First-principles data

Within r2SCAN with semicore states, an O atom (bonded to 2 Ga and 1 Zn at 1.84 to 2.05 Å) in InGaZnO4 quenched into the amorphous state at 3 K ps⁻¹ (melt-quench model no. 4, without defects) (remark: such values missed their lab check; a learned potential made the glass) is found to have a ¹⁷O C_Q of 5.06 MHz.